Simulation summary

HSE03+SOC gives ZrWGe2Si2 (P4mm) a theoretical band gap of 0.0 eV.